Simulation summary

Formula & Space group & Case & Functional & Remark & Result \\
\hline
In4SbTe3 & Pm-3m & - & r²SCAN+rVV10 & - & shear modulus 25 GPa; Young's modulus 65 GPa \\
KInTe$_2$ & No. 140 & - & r²SCAN+rVV10 & - & lattice thermal conductivity in its best direction at 300 K by the Boltzmann equation in r2SCAN 3.10 W/(m K) \\
La$_6$Ir$_2$O & No. 14 & - & r²SCAN & - & bulk modulus 53 GPa \\
WMn$_3$B$_4$ & No. 6 & - & r²SCAN & - & magnetic moment 0.90 μB per atom \\
NiRuF$_6$ & No. 148 & - & r²SCAN+U+rVV10 & - & volume 11.7 Å³ per atom \\
Ti$_4$V$_3$Mn$_5$(101) surface & No. 38 & - & r²SCAN & - & surface energy 2.42 J/m² \\
Ag$_2$ZnSiO$_4$ & No. 7 & - & r²SCAN & - & electron mass in the lightest direction 0.31 mₑ; electron mass in the heaviest direction 0.42 mₑ; electrons' distance to the next band at their edge 3.45 eV; electrons' least distance to the next band, among the states near their edge 3.27 eV; distance from the electrons' edge to the other spin's 0.00 eV; hole mass in the lightest direction 2.34 mₑ \\
Ta2Co3Si & P63/mmc & (10-12) surface & r²SCAN & - & work function 4.12 eV \\
Cd$_4$SiSe$_6$ & No. 9 & - & Boltzmann equation in r²SCAN+rVV10 & - & share of the lattice thermal conductivity that is tunnelling between modes at 300 K by the Boltzmann equation in r2SCAN 14.44 %; ratio of the best direction's lattice thermal conductivity to the worst's at 300 K by the Boltzmann equation in r2SCAN 1.26; lattice thermal conductivity in its worst direction at 300 K by the Boltzmann equation in r2SCAN 0.85 W/(m K); mean width of the phonons, as a share of their frequency, at 300 K by the Boltzmann equation in r2SCAN 2.99 %; mean lattice thermal conductivity at 300 K by the Boltzmann equation in r2SCAN 0.97 W/(m K) \\
CuHg2BSe4 & I-4 & - & Boltzmann equation in r²SCAN & - & share of the lattice thermal conductivity that is tunnelling between modes at 300 K by the Boltzmann equation in r2SCAN 15.00 %; mean width of the phonons, as a share of their frequency, in r2SCAN at 300 K 4.5 % \\
GaPbSb & No. 107 & - & r²SCAN+rVV10 & - & formation energy 0.13 eV per atom \\
Sm$_2$PdP$_2$ & No. 194 & - & r²SCAN & 4f moments left out & magnetic moment 0.00 μB per atom \\
ordered HgGe$_{0.5}$Si$_{0.5}$P$_2$ & No. 82 & - & HSE06, on the structure from r²SCANh, of the electrons alone, at long wavelengths & - & refractive index in HSE06 3.396; birefringence in HSE06 0.053 \\
Y$_4$Sb$_3$S & No. 166 & - & r²SCAN+rVV10 & - & calculated band gap 0.00 eV \\
Gd(CN$_2$)Cl & No. 11 & - & r²SCAN & - & magnetic moment 0.00 μB per atom \\
CaCu$_5$ & No. 191 & - & r²SCAN & - & formation energy -0.12 eV per atom \\
scandium digermanate & No. 11 & - & HSE06 & - & calculated least direct gap 5.53 eV; calculated band gap with spin-orbit coupling 5.47 eV \\
Sc$_4$Ga$_3$Sn & No. 44 & - & isotropic Eliashberg theory in r²SCAN & - & superconducting temperature by isotropic Eliashberg theory 0.0 K \\
Cu$_2$SeCl & No. 122 & - & HSE06 & - & volume 21.0 Å³ per atom \\
Pb2TeO5 & C2/c & - & DD-RSH-CAM with spin-orbit coupling & - & calculated excess of the least direct gap over the band gap by DD-RSH-CAM 0.31 eV \\
Cs$_2$CoSiO$_4$ & No. 36 & - & r²SCAN+U & - & largest longitudinal piezoelectric strain coefficient 1.47 pC/N; largest longitudinal piezoelectric stress coefficient 0.02 C/m²; largest transverse coefficient e31,f of a clamped film 0.08 C/m²; hydrostatic piezoelectric coefficient 0.5 pC/N; least principal strain coefficient in a field along the polar axis -0.6 pC/N \\
magnesium hydroxide fluoride & No. 62 & - & DD-r²SCANH & - & excess of the least direct gap over the band gap by DD-r2SCANH 0.00 eV \\
BaB$_2$S$_4$ & No. 9 & - & Boltzmann equation in r²SCAN+rVV10 & - & share of the lattice thermal conductivity that is tunnelling between modes at 300 K by the Boltzmann equation in r2SCAN 8.00 %; ratio of the best direction's lattice thermal conductivity to the worst's at 300 K by the Boltzmann equation in r2SCAN 2.92; lattice thermal conductivity in its worst direction at 300 K by the Boltzmann equation in r2SCAN 0.95 W/(m K); mean width of the phonons, as a share of their frequency, at 300 K by the Boltzmann equation in r2SCAN 2.40 %; mean lattice thermal conductivity in r2SCAN with dispersion forces at 300 K 2 W/(m K) \\
Sr$_5$Cr$_5$O$_{14}$(01$\bar{1}$2) surface & No. 166 & - & r²SCAN & - & surface energy 0.96 J/m² \\